rhombohedral HfCrSc$_2$S$_6$ in R3, No. 146 was studied in r²SCAN with spin–orbit coupling, where its m$_L$(Cr) with the spin axis along [0.79 1 −0.03] equals -0.012 μ_B.

Within r²SCAN with spin–orbit coupling, Ni15RhAl4 in P4/mmm is found to have a rhodium orbital moment m$_{orb}$ for S ∥ c of 0.061 μ_B and an orbital moment per Rh atom (M ∥ a) of 0.077 μ_B.

monoclinic Cu$_3$Pt$_4$Fe$_2$ in C2/m, No. 12 was studied in r²SCAN with spin–orbit coupling, where its orbital magnetic moment of iron with spins along the b axis equals 0.058 μ_B and its m$_L$(Fe) with the spin axis along [0.45 0 1] equals 0.054 μ_B.

tetragonal Al$_2$PtNi$_2$CoMn$_2$ in P-4m2, No. 115 was studied in r²SCAN with spin–orbit coupling, where its orbital moment per Pt atom (M ∥ a) equals 0.034 μ_B and its orbital moment per Al atom (M ∥ a) equals -0.002 μ_B.

monoclinic CoY$_2$Si$_2$ in C2/m, No. 12 was studied in r²SCAN with spin–orbit coupling, where its m$_L$(Co) with the spin axis along [1 0 −0.22] equals 0.055 μ_B and its m$_L$(Co) with the spin axis along [0.61 0 1] equals 0.044 μ_B.

Mg2RhPd9 in P4/mmm was studied in r²SCAN with spin–orbit coupling, where its rhodium orbital moment m$_{orb}$ for S ∥ c equals 0.103 μ_B and its m$_{orb}$(Rh) for M ∥ [110] equals 0.124 μ_B.

tetragonal AlFe$_2$ in I4$_1$/amd, No. 141 was studied in r²SCAN with spin–orbit coupling, where its aluminum orbital moment m$_{orb}$ for S ∥ c equals -0.003 μ_B and its orbital moment per Al atom (M ∥ a) equals -0.002 μ_B.

orthorhombic MnNa$_2$Br$_2$Cl$_2$ in Cmmm, No. 65 was studied in r²SCAN with spin–orbit coupling, where its m$_L$(Mn) with the spin axis along [0.17 1 0] equals 0.013 μ_B and its manganese orbital moment m$_{orb}$ for S ∥ c equals 0.008 μ_B.

tetragonal Cu$_2$BiGdO$_2$S$_2$ in P4mm, No. 99 was studied in r²SCAN with spin–orbit coupling, where its gadolinium orbital moment m$_{orb}$ for S ∥ c equals 0.016 μ_B and its orbital moment per Gd atom (M ∥ a) equals 0.018 μ_B.

Within r²SCAN with spin–orbit coupling, monoclinic Sn$_2$MnO$_2$Br$_2$ in C2/m, No. 12 is found to have a m$_L$(Mn) with the spin axis along [1 −0.04 0.30] of 0.013 μ_B and a m$_L$(Mn) with the spin axis along [0.28 0.04 1] of 0.006 μ_B.

Within r²SCAN with spin–orbit coupling, TlCuCrS3 in P21/m is found to have a m$_{orb}$(Tl) for M ∥ [403] of 0.004 μ_B, a m$_{orb}$(Cu) for M ∥ [403] of 0.014 μ_B, a m$_{orb}$(Cr) for M ∥ [403] of -0.021 μ_B, an orbital magnetic moment of thallium with spins along the b axis of 0.004 μ_B, an orbital magnetic moment of copper with spins along the b axis of 0.018 μ_B and an orbital magnetic moment of chromium with spins along the b axis of -0.020 μ_B.

Within r²SCAN with spin–orbit coupling, FrCrV2O7 in P2/c, #13 is found to have a chromium orbital moment m$_{orb}$ for S ∥ c of -0.025 μ_B, a vanadium orbital moment m$_{orb}$ for S ∥ c of -0.001 μ_B, a m$_L$(Cr) with the spin axis along [1 0 0.23] of -0.025 μ_B and a m$_L$(V) with the spin axis along [1 0 0.23] of -0.002 μ_B.